Calculated properties

Within MS0, Sr2YAgSe4 (P2/m, monoclinic) is found to have a formation energy of -1.69 eV/atom.